First-principles data

When Cd4(OH)S3Br in P21/m, no. 11 is calculated with HSE06+D3, the theoretical minimum direct energy gap is 2.39 eV, the theoretical electronic band gap Eg with SOC included is 2.37 eV, the mass per unit volume is 4.86 g/cm³ and the decomposition energy (negative if stable) is 36 meV atom⁻¹.
When KTlInAlTe4 in P4/nbm, no. 125 is calculated with HSE06, the theoretical minimum direct energy gap is 1.63 eV and the theoretical electronic band gap Eg with SOC included is 1.32 eV.